Simulation summary

Q: What does r2SCAN+rVV10 give for Fr2NpCl6 [Fm-3m]?
A: The magnetisation is 0.12 T.